α-cristobalite SiO2(101) with 4.9 single silanols per nm², band of the Si-O stretch of OH bonded to Hf and Si (mixed with the motion of the slab's own bonds; one mode per cell) at the reacting site after the step O-HfCl3* + NH3 → O-HfCl2(NH2)* + HCl (earlier: HfCl4 binds at O-H and loses Cl as HCl), 1.6 nm² cell by rev-vdW-DF2 (remark: such values missed their lab check in r2SCAN+rVV10; the product may have lower forms) => harmonic frequency ω 806 cm-1